TbMn6Sn4Ge2(0001) in #191 / r2SCAN / workfunction 4.63 eV
CaPtIn2(112) in #63 / r2SCAN / workfunction 3.87 eV
PrYCo4(100) in #216 / r2SCAN / workfunction 3.06 eV
RhPdB(110) in #43 / r2SCAN / workfunction 4.72 eV
MnSb3(211) in #204 / r2SCAN / workfunction 4.51 eV
HfTe5(010) in #63 / r²SCAN+rVV10 / workfunction 4.52 eV
HfNiSi(112) in #62, no spin / r2SCAN / workfunction 4.29 eV
SrPdAu4(11-22) in #187 / r2SCAN / workfunction 4.08 eV
NbPtSi in Pnma, (001) surface / r2SCAN / workfunction 4.51 eV
Hf3Cu4Ga4(015) in #71 / r2SCAN / workfunction 4.30 eV
V5C2 in P-1, (10-1) surface / r2SCAN / workfunction 3.53 eV
In3Te(10-17) in #166 / r²SCAN+rVV10 / workfunction 4.04 eV